PBE predicts that RbNaO [P4/nmm] has an atomic volume of 19 Å3/atom.
HSE06 gives MgBe2H6 [C222] an atomic volume of 10 Å3/atom.